formula & space group & system & theory & remark & result \\
\hline
monoclinic hafnium(IV) oxide & P21/c & migration of the Mo interstitial, path: the lowest for long-range travel along one line, charge +2 & HSE06 & a rival form or path lies close; not checked against measurements & volume of migration, defined as +∂Em/∂p 9.7 Å^3 \\
MnP-type nickel monosilicide & - & diffusion of Ni-site Sn via Ni vacancies, path: the lowest for long-range travel along one line & RPBE & a rival form or path lies close; not checked against measurements & volume of migration, defined as +∂Em/∂p 4.6 Å^3; ∂Em/∂ε_biax in the (001) plane, tensile strain positive -129 meV/%; strain coefficient of the migration energy under uniaxial tension along [100] -75 meV/% \\